We ran an index that was given by hand on Mg3Bi2Te (C2/m) (gap: HSE06, wavelength: 193, period: 100, width: 30, height: 150) (remark: with an index that was given by hand) and found that its WGP extinction ratio at 193 nm is 14.6 dB, its transmittance of the wire-grid polariser at a wavelength of 193 nm is 26 %, its film RI at 193 nm is 1.31 and its Im(ñ) of the film at 193 nm is 1.70. We ran r2SCAN+rVV10 on the (211) facet of rock-salt PbPo and found that its surface energy γ is 0.45 J m-2. When Ta2Te (P4/nmm) is calculated with r2SCAN+rVV10, the E_f is -0.26 eV per atom. When the (510) facet of SrPd2Sn4 (Cmcm) is calculated with r2SCAN+rVV10, the surface energy γ is 0.95 J m-2. When Y8Ge5Sb (I-4) is calculated with r²SCAN (remark: the magnetic order is undecided), the largest site-resolved magnetic moment is 0.06 Bohr magnetons, the net magnetization is 0.02 T and the magnitude of the spin polarisation of the Fermi-level density of states is 41 %. When In2BAs3O12 (P63/m) is calculated with r2SCANh, the E_f is -1.67 eV per atom. We ran vdW-DF3-opt2 on Pb3Bi2Se6 (R-3m) and found that its ρ_calc is 7.89 g/cm³ and its decomposition energy (negative if stable) is 3 meV per atom. We ran r2SCAN+rVV10 on the (01-11) facet of In2Te (P-3m1) and found that its surface energy γ is 0.38 J m-2. When TiGe2O6 (C2/c) is calculated with r2SCANh, the net spin moment is 0.00 μB/atom. We ran ensemble Monte Carlo (on r2SCAN's valleys corrected by HSE06) on ordered GaTe0.5Se0.5 (P-6m2) and found that its electron velocity roll-off from the peak field Ep to 2E_p is 22 %, its peak electron drift velocity is 1.03 10⁷ cm/s, its field required for 90% of maximum electron velocity is 13 kV/cm, its electron mobility parallel to the electric field (Monte Carlo) is 1100 cm²/(V s), its electron peak-velocity field is 18 kV/cm and its mean electron energy ⟨E⟩ (F = 20 kV/cm) is 0.157 eV. We ran r²SCAN on Sc2InO (Cmcm) and found that its mean atomic volume is 17.5 A^3/atom. When BiInTe (Pbam) is calculated with r2SCAN+rVV10, the net spin moment is 0.00 μB/atom.